DFT results

Crystal	Space group	Functional	N(E) within ~0.2 eV of EF [states/eV per atom]
Hf2GaAl3	#166	WC	0.350